Calculated properties

4H-carborundum, Nb-on-Si substitution (Nb_{Si}), 4H, site Si_k, q = -1, 2S = 2, n_def = 1 × 10²⁰ cm⁻³, no phonon-carrier scattering, directional avg. by HSE06 (partly with r2SCAN force constants) + T-matrix and Boltzmann transport (remark: the same calculation in r2SCAN missed its lab check on dopants that give free carriers; the defect's scattering is probably a little low; leaves out scattering by the defect's spin or reorientation; rough, as its electronic state depends on the k-points) → κ_lat(200 K) 260 W/mK, κ_lat(400 K) 129 W/mK, κ_lat(600 K) 90.8 W/mK
zinc-blende BP in F-43m, Cr on B's site, charge -1, no free-carrier scattering, 1e20 defects/cm³ by HSE06 (partly with r2SCAN force constants) + T-matrix and Boltzmann transport (remark: the same calculation in r2SCAN missed its lab check on dopants that give free carriers; from a small supercell, whose images affect the defect strongly) → κ_lat(200 K) 288 W/mK, κ_lat(400 K) 135 W/mK, κ_lat(600 K) 95.6 W/mK
magnesium monoxide (MgO), vanadium-on-Mg substitution, defect conc. 1E20/cm3, q = +1, 2 unpaired e⁻, excl. free-carrier scattering by r2SCAN + T-matrix and Boltzmann transport (remark: this method missed its lab check on dopants that give free carriers; the defect's scattering is probably a little low; leaves out scattering by the defect's spin or reorientation) → κ_lat(200 K) 74.9 W/mK, κ_lat(400 K) 35.4 W/mK, κ_lat(600 K) 22.6 W/mK
IGZO (ZnInGaO4) in #160, Ir-on-Zn substitution (Ir_{Zn}), orientationally averaged, ordered configuration, 1×10²⁰ cm⁻³ defects in the +3 charge state, without scattering by free carriers by r2SCAN + T-matrix and Boltzmann transport (remark: this method missed its lab check on dopants that give free carriers; the defect's scattering is probably a little low; the real, disordered material conducts heat much less well) → κ_lat(200 K) 24.4 W/mK, κ_lat(400 K) 12.2 W/mK, κ_lat(600 K) 8.28 W/mK
cubic boron monoarsenide in #216, Ti interstitial defect (Ti_{i}), defect conc. 1E20/cm3, q = +1, 3 unpaired e⁻, excl. free-carrier scattering by PBEsol (partly with r2SCAN force constants) + T-matrix and Boltzmann transport (remark: the same calculation in r2SCAN missed its lab check on dopants that give free carriers; leaves out scattering by the defect's spin or reorientation) → κ_lat(200 K) 196 W/mK, κ_lat(400 K) 105 W/mK, κ_lat(600 K) 80.0 W/mK
C in Fd-3m, Ir on C's site, charge -1, no free-carrier scattering, 1e20 defects/cm³ by PBEsol (partly with r2SCAN force constants) + T-matrix and Boltzmann transport (remark: the same calculation in r2SCAN missed its lab check on dopants that give free carriers; from a small supercell, whose images affect the defect strongly; the force constants are rough) → κ_lat(200 K) 393 W/mK, κ_lat(400 K) 356 W/mK, κ_lat(600 K) 342 W/mK
wurtzite AlN in P63mc, Cr on Al's site, charge -1, 4 unpaired electrons, no free-carrier scattering, 1e20 defects/cm³, averaged over directions by PBEsol (partly with r2SCAN force constants) + T-matrix and Boltzmann transport (remark: the same calculation in r2SCAN missed its lab check on dopants that give free carriers; the defect's scattering is probably a little low; leaves out scattering by the defect's spin or reorientation; sensitive to a small gap between the defect's levels) → κ_lat(200 K) 153 W/mK, κ_lat(400 K) 94.0 W/mK, κ_lat(600 K) 69.0 W/mK
zinc-blende InAs in F-43m, Cd on In's site, charge -1, no free-carrier scattering, 1e20 defects/cm³ by PBEsol (partly with r2SCAN force constants) + T-matrix and Boltzmann transport (remark: the same calculation in r2SCAN missed its lab check on dopants that give free carriers; the defect's scattering is probably a little low; the host's gap nearly or wholly closes in this functional) → κ_lat(200 K) 27.6 W/mK, κ_lat(400 K) 12.5 W/mK, κ_lat(600 K) 7.68 W/mK
indium mononitride (InN), La-on-In substitution (La_{In}), uncharged defects at 1E20/cm3, mean over crystal directions by HSE06 (partly with r2SCAN force constants) + T-matrix and Boltzmann transport (remark: the same calculation in r2SCAN missed its lab check) → κ_lat(200 K) 108 W/mK, κ_lat(400 K) 59.2 W/mK, κ_lat(600 K) 39.9 W/mK
gallium monophosphide (GaP), Al interstitial defect (Al_{i}), defect charge +1, concentration 1e20 cm⁻³, carrier-phonon scattering not included by PBEsol (partly with r2SCAN force constants) + T-matrix and Boltzmann transport (remark: the same calculation in r2SCAN missed its lab check on dopants that give free carriers; the defect's scattering is probably a little low; may not be converged in the phonon mesh) → κ_lat(200 K) 47.8 W/mK, κ_lat(400 K) 26.0 W/mK, κ_lat(600 K) 18.6 W/mK
corundum (aluminum(III) oxide), Ta-on-Al substitution (Ta_{Al}), 1×10^20 uncharged defects per cm³, each with 2 unpaired electrons, mean over directions by HSE06 (partly with r2SCAN force constants) + T-matrix and Boltzmann transport (remark: the same calculation in r2SCAN missed its lab check; leaves out scattering by the defect's spin or reorientation; may not be converged in the phonon mesh; the force constants are rough) → κ_lat(200 K) 35.3 W/mK, κ_lat(400 K) 18.4 W/mK, κ_lat(600 K) 13.0 W/mK
beta-trisilicon tetranitride, Pt interstitial defect (Pt_{i}), uncharged defects at 1E20/cm3, mean over crystal directions by PBEsol (partly with r2SCAN force constants) + T-matrix and Boltzmann transport (remark: the same calculation in r2SCAN missed its lab check; may not be converged in the phonon mesh; the change in the bonds probably reaches beyond the atoms calculated; this method makes the pure crystal's conductivity far too high) → κ_lat(200 K) 105 W/mK, κ_lat(400 K) 64.6 W/mK, κ_lat(600 K) 45.5 W/mK
zinc monoxide (ZnO), B interstitial defect (B_{i}), charge state +3, free-carrier scattering neglected, defect concentration 1 × 10²⁰ cm⁻³, directionally averaged by HSE06 (partly with r2SCAN force constants) + T-matrix and Boltzmann transport (remark: the same calculation in r2SCAN missed its lab check on dopants that give free carriers; the defect's scattering is probably a little low; rough, as an atom is too loosely held to be harmonic) → κ_lat(200 K) 22.9 W/mK, κ_lat(400 K) 15.0 W/mK, κ_lat(600 K) 11.2 W/mK
rutile germanium(IV) oxide, Al interstitial defect (Al_{i}), charge state +3, free-carrier scattering neglected, defect concentration 1 × 10²⁰ cm⁻³, directionally averaged by r2SCAN + T-matrix and Boltzmann transport (remark: this method missed its lab check on dopants that give free carriers; the defect's scattering is probably a little low) → κ_lat(200 K) 44.8 W/mK, κ_lat(400 K) 24.4 W/mK, κ_lat(600 K) 17.2 W/mK